With vdW-DF, we obtain for NiF$_3$ (11$\bar{2}$0) in R$\bar{3}$ (4.8 Å film) (remark: doubtful: it includes the strain energy of another functional's geometry) a surface energy of 0.76 J/m2.
Calculations on the (101) surface of LaSc5Zn4 in P4/mmm (9.8 Å film) with DFT-r2SCAN yield a vacuum work function of 3.54 eV.